1. NbTiMo2Si8 (Pm): r2SCAN ⟨d_NN⟩ (Nb site, 10-fold coordination) 2.687 angstrom